Computed values

mBEEF gives Ag3Te (P6_3/mmc) a density of states within about 0.2 eV of the Fermi level of 0.170 states/eV per atom.
DFT (LDA) gives Ga replacing Al (next to 3 Sb and 1 Se) in Al5Sb3Se3 (Pmm2) (sublattice concentration 1/20) a calculated widest gap near the Fermi level of 0.671 eV and a calculated gap between filled and empty levels of 0.671 eV.
DFT (PBEsol) predicts that neutral antisite Zr on the Ru sublattice in ZrRu2Sn (P4/mmm) (cell size N_atoms = 32) (remark: doubtful: the moment doesn't fit the electron count, so bands are partly filled on this k-mesh) has a net spin moment of the cell of 0.829 μB and a largest spin moment on one atom of 0.334 μB.
hybrid DFT (HSE06) predicts that the (100) surface of KLiZnTe2 (I-4m2) (4.3 Å film) has an ionization energy of 5.12 eV.